First-principles data

PBEsol predicts that a (100)-oriented slab of PdAu₄In (ca. 9 Å thick, in the ordered crystal's own setting, outermost Au sites occupied by Ni) (remark: doubtful) has a density of electronic states g(E) within roughly 0.2 eV on either side of the Fermi level of 1.024 states/eV per atom.
HSEsol predicts that Fe₅Co₆Al(001) surface in Immm, no. 71 (slab thickness = 17.9 Å) has a density of electronic states g(E) within roughly 0.2 eV on either side of the Fermi level of 0.127 states/eV per atom, a spin polarisation in the vicinity of the Fermi level of 97.04 % and a maximum spin magnetic moment on a single atom of 3.336 Bohr magnetons.